## PbLaNi2S6 (Fm-3m)
PBE results
frequency of the lowest Γ-point optical mode (negative values denote imaginary frequencies): -146.5 cm-1

## Mn₃Ge (No. 221)
PET-OMat-S (machine-learned potential) results
mean atomic volume: 12.2 Å^3/atom